First-principles data

[PBEsol] intermetallic SrPd₂Au (R-3m, no. 166): resistivity times mean free path, ρλ (mean over directions) = 14.40 10⁻¹⁶ Ω m², resistivity times mean free path, ρλ (in the basal plane) = 10.84 10⁻¹⁶ Ω m², resistivity times mean free path, ρλ (along c) = 41.81 10⁻¹⁶ Ω m², Poisson's ratio (Hill average) = 0.306
[HSE06] Cd₂GeP₄Sn (I-4, no. 82), (100)-plane biaxial strain: +1.2%: lattice constant c = 11.36 Å, density = 4.623 g/cm³, mean distance to the nearest neighbour = 2.429 Å, shortest distance from Sn to its first shell of neighbours = 2.522 Å, longest distance from Sn to its first shell of neighbours = 2.526 Å, strain normal to the (100) plane = -1.244 %